formula; system; functional; remark; result
wurtzite gallium nitride; defect pair of a N vacancy defect and P incorporated on the N sublattice (Vac(N)–P(N)), charge 0, spin 1/2, about Cs symmetry, nucleus: Ga with 3 N at 1.96 to 1.97 Å and 1 Ga at 2.65 Å, 3.2 Å from the atom with the most spin; PBEsol on HSE06 geometries; the isotropic part lacks core polarization; "isotropic ⁶⁹Ga hyperfine coupling a 470 MHz; axial ⁶⁹Ga hyperfine coupling b (A∥ = a + 2b) 23.7 MHz"
gas-phase dissociation ZnCl(NEtMe) → ZnCl + NEtMe; -; CCSD(T)//ωB97X-D3(BJ); not checked against measurements; bond dissociation energy at 0 K 3.17 eV